Simulation summary

alpha-quartz SiO2 (P3221), P on Si's site, net spin 0 μB at charge +1 and 1 μB at charge 0 by DD-r²SCAN + one-dimensional multiphonon theory with HSE06 coupling (remark: one charge is never the lowest (negative U); the carrier changes its orbital on the way; from an extrapolated curve; other routes probably dominate; such values missed their lab check badly, and real capture can be far faster) → direct multiphonon electron capture cross-section at 300 K, charge state +1 1e-16 cm²
non-polar orthorhombic (Pbcn) Hf0.5Zr0.5O2 with Si on 3.12% of the cation sites, stress-free, one quasi-random Zr16Hf15SiO64 cell by r²SCAN+rVV10 (remark: not checked against measurements) → energy relative to the polar orthorhombic Pca2_1 phase 69.4 meV per formula unit